r2SCAN run on PbTaF7 (P21/m, No. 11) finished: E above hull = 0.0 meV atom⁻¹, cohesive energy (E_coh) = 5.13 eV atom⁻¹, density = 7.12 g/cm3, formation enthalpy with spin-orbit coupling = -3.199 eV atom⁻¹
r2SCAN+U run on Suzuki phase Na6MnCl8 finished: E above hull = 0.0 meV atom⁻¹, density = 2.27 g/cm3
r2SCAN+rVV10 run on InGaAsP (R3m, No. 160) finished: E above hull = 88 meV atom⁻¹, cohesive energy (E_coh) = 3.42 eV atom⁻¹, density = 5.03 g/cm3
r2SCAN+U run on Sr2MnTiO6 (Fm-3m) finished: E above hull = 0.0 meV atom⁻¹, density = 5.44 g/cm3
r2SCAN run on SrBr2·H2O (Pnma, No. 62) finished: E above hull = 0.0 meV atom⁻¹, cohesive energy (E_coh) = 3.76 eV atom⁻¹, density = 3.87 g/cm3
r2SCAN run on Mg3ZnO4 (Pm-3m) finished: E above hull = 22 meV atom⁻¹, cohesive energy (E_coh) = 4.86 eV atom⁻¹, density = 4.46 g/cm3
r2SCAN run on Dion–Jacobson layered perovskite CsLaNb2O7 finished: E above hull = 10 meV atom⁻¹, cohesive energy (E_coh) = 6.50 eV atom⁻¹, density = 5.47 g/cm3
r2SCAN+U run on CaLaCrSnO6 (Pc, No. 7) finished: E above hull = 33 meV atom⁻¹, density = 6.06 g/cm3, formation enthalpy with spin-orbit coupling = -2.859 eV atom⁻¹